According to PBE+D3(BJ), Ag2GaAlO4 (C2/m) (under 5 GPa) has a mh* (harmonic average over directions) of 1.136 mₑ.
According to DFT-PBEsol, SrCaHf2O6 (I-42m) (ε_biax = -3.6% in the (001) plane) (remark: doubtful) has a mh* (harmonic average over directions) of 0.836 mₑ.
At the DFT-PBE level, KFeCr2O8 (C2/m) shows a mh* (harmonic average over directions) of 2.814 mₑ and a largest local magnetic moment (spin contribution) of 3.882 μB.
At the DFT-PBEsol level, Mg3Al2N4 (C2/c) (under uniaxial strain of +2.4% in the [100] direction, other dimensions fixed) (remark: doubtful) shows a mh* (harmonic average over directions) of 0.759 mₑ.
According to DFT-r2SCAN, LuYAl2O6 (P4/mmm) (cell parameters taken from LaYAl2O6) has a mh* (harmonic average over directions) of 0.771 mₑ.
At the BLYP level, BaSrTi2O6 (Fm-3m) (remark: doubtful) shows a mh* (harmonic average over directions) of 1.163 mₑ.
According to DFT-PBEsol, rhombohedral RbGeI3 (remark: doubtful: the gap is so narrow that the bands may be inverted) has a mh* (harmonic average over directions) of 0.032 mₑ.
At the WC level, ordered GeS0.5Te0.5 (Cm) (remark: doubtful) shows a mh* (harmonic average over directions) of 0.085 mₑ.
According to LDA (VWN), PbTiO3 (Pm-3m) (under 5 GPa) has a mh* (harmonic average over directions) of 0.392 mₑ.
According to DFT-r2SCAN, a nanosheet of TiPt2S2Se4 (uniaxial Δa/a0 = -2%, with a the shortest lattice vector) has a mh* (harmonic average over directions) of 0.292 mₑ, an elastic strain energy of 3.837 meV/atom and a uniaxial stress (tension positive) of -1.628 N/m.
At the PBE+D3 level, SnZnO2 (P4mm) (remark: doubtful) shows a mh* (harmonic average over directions) of 0.985 mₑ.
At the optB86b-vdW level, Ge2N2O (Cc) ([010] axis strained uniaxially by +0.5%) shows a mh* (harmonic average over directions) of 1.892 mₑ.
At the DFT-PBEsol level, In2AlGaO6 (Cm) (ε_biax = -0.75% in the (001) plane) (remark: doubtful) shows a mh* (harmonic average over directions) of 3.284 mₑ.
At the DFT-PBEsol level, ordered Ge0.25Si0.75O2 (P3) (ε_biax = -1% in the (0001) plane) shows a mh* (harmonic average over directions) of 1.784 mₑ.
At the DFT-r2SCAN level, cubic TiO2 (Fm-3m) shows a mh* (harmonic average over directions) of 0.571 mₑ, an isotropic shear modulus μ (Hill approximation) of 95.42 GPa, a Young's modulus (Voigt–Reuss–Hill average) of 256.6 GPa, a C11 of 652.3 GPa and a C12 of 86.19 GPa. In experiments on TiO2 (anatase, I41/amd), the hole mass is 0.8 m_e. In experiments on TiO2 (rutile, P42/mnm), the shear modulus is 112.4 GPa (ultrasonic) and the Young's modulus is 283 GPa (ceramic).
According to DFT-r2SCAN, MgZnSn4O10 (Amm2) (ε_biax = -1% in the (001) plane) (remark: doubtful) has a mh* (harmonic average over directions) of 1.526 mₑ.
At the AM05 level, Be2SnSiN4 (Ama2) shows a mh* (harmonic average over directions) of 0.659 mₑ and a relative energy vs. I-4 ordering of 74.83 meV/atom.
According to DFT-PBE, ordered Hf0.5Zr0.5O2 (P2_1) (ε_biax = -0.8% in the (100) plane) (remark: doubtful) has a mh* (harmonic average over directions) of 2.422 mₑ.
According to GFN1-xTB (tight binding), a nanosheet of MoSSe (strained +2% along both in-plane axes) has a mh* (harmonic average over directions) of 1.258 mₑ, an elastic strain energy of 7.747 meV/atom and a mean in-plane stress (σxx + σyy)/2 (negative in compression) of 1.879 N/m.
At the DFT-PBEsol level, Na2TaNbO6 (R3) (under uniaxial strain of +1% in the [0001] direction, other dimensions fixed) (remark: doubtful) shows a mh* (harmonic average over directions) of 2.866 mₑ.
At the DFT (LDA) level, GeSi2 (P-3m1) (+2% equibiaxial strain in (0001), other strain components zero) shows a mh* (harmonic average over directions) of 0.216 mₑ, an elastic strain energy of 11.15 meV/atom and an average in-plane stress (tensile positive) of 4.215 GPa.
According to DFT-PBE, InP has a mh* (harmonic average over directions) of 0.096 mₑ. In the lab, it shows a hole mass of 0.6 m_e (zincblende).
According to optB86b-vdW, SnPtS4 (P2/m) has a mh* (harmonic average over directions) of 0.487 mₑ.
According to MS2, InGaAl2O6 (Cm) (remark: doubtful) has a mh* (harmonic average over directions) of 1.282 mₑ.
At the vdW-DF2 level, Sr2TiGeO6 (I4/m) (cell parameters taken from Sr2TiPbO6) (remark: doubtful) shows a mh* (harmonic average over directions) of 1.270 mₑ.
According to DFT-PBEsol, Cd4S3Se (P3m1) has a mh* (harmonic average over directions) of 0.278 mₑ.
At the GLLB-SC level, Cs2LiVS4 (Fddd) (+2.4% uniaxial strain along [010], other dimensions held) shows a mh* (harmonic average over directions) of 2.741 mₑ.
At the DFT-PBEsol level, Sc2InAlN4 (P4/mmm) shows a mh* (harmonic average over directions) of 0.284 mₑ, an isotropic shear modulus μ (Hill approximation) of 139.1 GPa, a Young's modulus (Voigt–Reuss–Hill average) of 338.9 GPa, a C11 of 417.5 GPa and a C12 of 75.08 GPa.
At the DFT-PBEsol level, ordered In1.5Ga0.5O3 (R3) (ε_biax = +1.5% in the (0001) plane) (remark: doubtful) shows a mh* (harmonic average over directions) of 2.648 mₑ.
At the DFT-r2SCAN level, LaScB2S6 (R-3) shows a mh* (harmonic average over directions) of 0.721 mₑ.
According to DFT-PBE, TiSnS4 (P-3m1) (cell parameters taken from HfSnS4) has a mh* (harmonic average over directions) of 0.858 mₑ.
According to DFT (LDA), CdS (P6_3mc) (cell parameters taken from CdSe) has a mh* (harmonic average over directions) of 0.251 mₑ. As measured, unstrained CdS (wurtzite, P63mc) has a hole mass of 0.8 m_e.